Calculated properties

Within LDA, a sheet of GaSe is found to have an ionization potential (IP) of 6.04 eV.

Within LDA, an atomically thin sheet of W2SnS5Se (remark: doubtful) is found to have an ionization potential (IP) of 5.79 eV.

A sheet of HfSSe was studied in HSE06, where its ionization potential (IP) equals 6.19 eV.

Within revTPSS, an atomically thin sheet of ordered HfSe1.5S0.5 is found to have an ionization potential (IP) of 5.64 eV.